Pb2O(CO3) in P212121, (011) surface by band alignment in G0W0 (on r2SCAN's bands) => ionisation energy by G0W0 at the most stable face 7.09 eV, electron affinity by G0W0 at the most stable face 1.98 eV
Zr₅Pb₃ (0001) surface in P6₃/mcm, no. 193 by r2SCAN meta-GGA (remark: on (0001), next to Zr) => energy of H2's fragments side by side in r2SCAN -0.55 eV
CuGa₃As₂Te₂ in P-4m2, no. 115 by HSE06 hybrid DFT => theoretical least direct gap 0.93 eV, theoretical band gap with spin-orbit coupling 0.76 eV
SrPt3Al2 in P6/mmm by DFT (PBEsol) => magnetic moment 0.00 μB/atom
RbP₃O₈ (010) surface in Pc, no. 7 by r2SCAN meta-GGA => surface energy 0.73 J/m2
Au₂Sb₃ in R-3m, no. 166 by r2SCAN+D4 => formation energy -0.02 eV/atom
Zn₂AuAlS₄ in I-42m, no. 121 by HSE06 hybrid DFT => theoretical least direct gap 2.61 eV
laihunite (Fe₃Si₂O₈), (101) slab by r2SCAN meta-GGA => surface energy 0.86 J/m2
BiZrO₄ in P-1, no. 2, neutral V_O defect by r2SCAN meta-GGA => change of the net moment by a vacancy 0.00 μB
AgCuTiTe₃ in C2/m, no. 12 by HSE06 hybrid DFT => theoretical band gap 0.60 eV
V₄GaC₂ in P6₃/mmc, no. 194 by r2SCAN meta-GGA => mean surface energy of the equilibrium shape 2.67 J/m², share of the equilibrium shape on its main form of face 29 %, flatness of the equilibrium shape 1, elongation of the equilibrium shape 1.11, sphericity of the equilibrium shape 0.93, formation energy of a 5 nm particle -0.337 eV per atom
Zr5OsIr2 in Amm2 by r2SCAN meta-GGA => theoretical band gap 0.00 eV
Cu₅Al in P-62m, no. 189 by r2SCAN meta-GGA => magnetic moment 0.00 μB/atom
Zr₂Al (310) surface in I4/mcm, no. 140 by r2SCAN meta-GGA => work function 3.82 eV
NaTa4O8 in Cm by r2SCAN meta-GGA => formation energy -2.84 eV/atom
LuBiTe₃ in R-3m, no. 166, neutral V_Te defect by r2SCAN+rVV10 => change of the net moment by a vacancy 0.00 μB
chalcopyrite ZnSiAs₂ by r2SCAN+rVV10 => shear modulus 49 GPa, Young's modulus 121 GPa
TiNbB₄ (10-12) surface in P6/mmm, no. 191 by RPBE => adsorption energy of N by RPBE -0.96 eV
Zr₁₂(CN)C₇PN₃ in P3m1, no. 156, non-spin-polarized by r2SCAN meta-GGA => density 6.40 g/cm³, cohesive energy 7.19 eV/atom, states at Fermi level 0.184 per eV per atom
GdFe4B in P6/mmm, (11-21) surface by r2SCAN meta-GGA => surface energy 2.27 J/m2
chalcopyrite CuGaTe₂, compare: mixture by LDA against the same mixture relaxed again => energy in LDA above the mixture of its competing phases -29 meV per atom
HoAl₂Si₂ in P-3m1, no. 164 by r2SCAN meta-GGA => bulk modulus 85 GPa
NH₄GaF₄ in I4/mcm, no. 140 by r2SCAN+rVV10 => magnetic moment 0.00 μB/atom
Be2SnGeP4 in I-4 by HSE06 hybrid DFT => theoretical least direct gap 1.85 eV